formula	system	method	remark	pKa at 25 °C
acid dissociation [Pd(CH₃N₅)(OH)(H₂O)₂]⁺ ⇌ [Pd(CH₂N₅)(OH)(H₂O)₂] + H⁺ in water	ligand, in any protonation state: 5-aminotetrazolate	ωB97M-V/C-PCM//B3LYP-D4 with no outer waters and a literature proton hydration energy	the same calculation in ωB97M-V/SMD missed its lab check	1.2
aqueous equilibrium [Cu(C10H12N2O8)]²⁻ + H2O ⇌ [Cu(C10H12N2O8)(OH)]³⁻ + H⁺	ligand, in any protonation state: ethylenediaminetetraacetate	PBE0-D3(BJ)/SMD//B3LYP-D4 with no outer waters and a literature proton hydration energy	the same calculation in ωB97M-V/SMD missed its lab check; the method's mean absolute error on like measurements is 4.1 log units	20.4
dissociation of aqueous [Ru(C₂H₈N₂)(H₂O)₄]²⁺ into [Ru(C₂H₈N₂)(OH)(H₂O)₃]⁺ and H⁺	ligand, in any protonation state: ethylenediamine	LC-ωPBE-D3(BJ)/SMD//B3LYP-D4 with no outer waters and a literature proton hydration energy	the same calculation in ωB97M-V/SMD missed its lab check; the method's mean absolute error on like measurements is 4.1 log units	13.3
acid dissociation [Mn(CH₂N₅)(H₂O)₅]⁺ ⇌ [Mn(CH₂N₅)(OH)(H₂O)₄] + H⁺ in water	ligand, in any protonation state: 5-aminotetrazolate	ωB97M-V/C-PCM//B3LYP-D4 with no outer waters and a literature proton hydration energy	the same calculation in ωB97M-V/SMD missed its lab check	10.0